According to DFT-r2SCAN, tetragonal AgBa5Zn2 (space group I4/mcm) has a mean Bader charge (Ba) of 0.86 e, a mean Bader charge (Ag) of -1.79 e and a mean Bader charge (Zn) of -1.23 e.